Calculated properties

crystal & space group & method & average bond length from Co to its 8 closest atoms [Å] \\
\hline
RuCo$_{3}$Nb$_{2}$Ti$_{2}$ & Fmmm & DFT-PBEsol & 2.619 \\